Simulation summary

Compound & Case & Method & Remark & Optical m* for p-type carriers [m0] & ωp (unscreened) [eV] \\
\hline
Ta-doped 2H-WSe2 (P63/mmc) with 3.12% of W sites substituted (5.0×10²⁰ cm⁻³) & non-SOC calculation, bulk layered phase, ordered array of charge-neutral dopants, undoped lattice constants from r2SCAN+rVV10 & LAK on r²SCAN+rVV10 geometries & the same calculation in HSE06 missed its lab check; the sampled k-points may miss some valleys & 0.867 & 0.895 \\
c-Si (Fd-3m) at a substitutional B doping level of 9.2×10²⁰ cm⁻³ (atomic fraction 1.85%) & neutral dopants on a regular lattice, r2SCAN cell of the dopant-free crystal, SOC off & LAK on r²SCAN geometries & the same calculation in HSE06 missed its lab check & 0.389 & 1.80 \\
Nb-doped 2H-MoS2 (P63/mmc) with 2% of Mo sites substituted (3.7×10²⁰ cm⁻³) & non-SOC calculation, bulk layered phase, ordered array of charge-neutral dopants, undoped lattice constants from r2SCAN+rVV10 & TASK on r²SCAN+rVV10 geometries & the same calculation in HSE06 missed its lab check & 0.765 & 0.816 \\
2H-MoSe2 (P63/mmc) containing 2.0×10²¹ cm⁻³ substitutional As_Se defects (6.25% of Se sites) & non-SOC calculation, bulk layered phase, ordered array of charge-neutral dopants, undoped lattice constants from r2SCAN+rVV10 & HSE06 on r²SCAN+rVV10 geometries & this method missed its lab check; the sampled k-points may miss some valleys & 0.972 & 1.69 \\